Within HSE06@PBE, the (100) surface plane of ordered Ga₀.₅Al₀.₅P (Pmn2₁) (5.8 Å thick film) is found to have an electron affinity of 4.30 eV.
Within PBE+D2, a 2D form of 3R-molybdenum diselenide (2 monolayers) is found to have an electron affinity of 3.88 eV.
Within PBE, a 2D form of arsenic triselenide (As₂Se₃) is found to have an electron affinity of 4.51 eV.
Within rev-vdW-DF2, the (100) surface plane of scandium oxide (Sc₂O₃) (C2/m) (22.5 Å thick film) is found to have an electron affinity of 3.01 eV.